When La8Bi5Te (I-4) is calculated with r2SCAN+rVV10, the density of states at the Fermi level is 0.97 per eV per atom.